DFT results

HSE06@PBE predicts that PbZrO₃ (lead zirconium oxide) (P4mm) has a calculated bandgap of 3.2 eV.

LDA gives Y₃Sc₂In₃N₈ (yttrium scandium indium nitride) (Cm) a calculated bandgap of 1.0 eV.

rev-vdW-DF2 predicts that Cd₄SnSTe₄ (R3m) has a calculated bandgap of 0.0 eV.

PBEsol predicts that TaNb₅N₆ (tantalum niobium nitride) (P6̄2m) ((0001) biaxial strain, ε∥ = +1.6%, ε⊥ = 0) has a calculated bandgap of 0.0 eV.

r2SCAN predicts that GaAlTe₃ (gallium aluminum telluride) (C2/m) has a calculated bandgap of 0.0 eV.

GW (G0W0@LDA) predicts that MgHgI4 (P-4m2) (+1.5% biaxial strain in the (001) plane) has a calculated bandgap of 2.9 eV.

HSE06@PBE gives SnGe₃Se₃Te (Pm) (+1.5% [010] uniaxial strain) a calculated bandgap of 0.9 eV.

PW91 predicts that ZnHgSeTe (R3m) (-2% [0001] uniaxial strain) (remark: doubtful: so small a gap may close between the k-points) has a calculated bandgap of 0.0 eV.

r2SCAN predicts that C15 Co₂Hf (Fd3̄m) (non-spin-polarized) has a calculated bandgap of 0.0 eV.

HSE03 predicts that Bi₄Ba₈OH₂ (I4/mmm) has a calculated bandgap of 0.9 eV.

HSE06@PBE gives W₄S₇Se (P3m1) (+0.5% biaxial strain parallel to (0001)) a calculated bandgap of 1.2 eV.

PBE predicts that Ti₂P₄Te (P6̄m2) (fixed Ti₂P₄Se cell) has a calculated bandgap of 0.0 eV.

r2SCAN gives Rb₄IrAuC₄ (rubidium iridium gold carbide) (P3̄m1) a calculated bandgap of 0.6 eV.

In experiments on HfTiO4 (orthorhombic, Pbcn), the optical gap is 3.42 eV (film, annealed, indirect allowed transition, XPS Hf:Ti 0.38:0.62, optical absorption). PBE gives HfTiO₄ (hafnium titanium oxide) (I4̄m2) ((001) biaxial strain, ε∥ = -2.4%, ε⊥ = 0) a calculated bandgap of 2.4 eV.

PBEsol predicts that the Ti-V-Nb-Co compound TiVNbCo₉ (P4mm) has a calculated bandgap of 0.0 eV.

LDA predicts that BiScO₃ (bismuth scandium oxide) (R3c) has a calculated bandgap of 3.0 eV.

HSE06 predicts that In₄GaAlN₆ (indium gallium aluminum nitride) (P3m1) has a calculated bandgap of 1.3 eV.

Measurements on ZrSiO4 (body-centred tetragonal, I41/amd) find a band gap of 6.5 eV (approximate experimental value). r2SCAN predicts that ZrSiO₄ (Pmn2₁) has a calculated bandgap of 3.1 eV.

PBE+D3 gives Al₂AsSb (P3m1) (-1% [11̄00] uniaxial strain) a calculated bandgap of 0.6 eV.

PBE0 gives Cs6OBr4 (R-3c) a calculated bandgap of 3.8 eV.

PBE gives BiRu2AsO6 (R3) (-1% biaxial strain in the (0001) plane) a calculated bandgap of 0.0 eV.

r2SCAN predicts that Pb2Sn2Se3S (I4/mmm) has a calculated bandgap of 0.0 eV.

AM05 predicts that the Ti-Ni compound Ti₂Ni (Fd3̄m) (at a pressure of 1.5 GPa) has a calculated bandgap of 0.0 eV.

PBEsol predicts that Pb2SiSe4 (P21/c) (-1.5% biaxial strain in the (001) plane) has a calculated bandgap of 1.3 eV.